DFT results

Formula, Space group, System, Theory, Result
Ti4GeN2, Cmcm, "Sn substituting for Ge, 1 in 6", DFT-PBEsol, substitution energy 1.44 eV
FeIr2Pd, #166, -, DFT-PBEsol, longitudinal speed of sound in a polycrystal 5.330 km/s; transverse speed of sound in a polycrystal 2.957 km/s; elastic Debye temperature 412.3 K
As2CuPd7, #139, -, DFT-r2SCAN, density of states within about 0.2 eV of the Fermi level 0.458 states/eV per atom
D019 Ir3W, #194, "Au-on-Ir substitution (Au_{Ir}), 1 in 18", MACE-MPA-0 (machine-learned potential), substitution energy 1.86 eV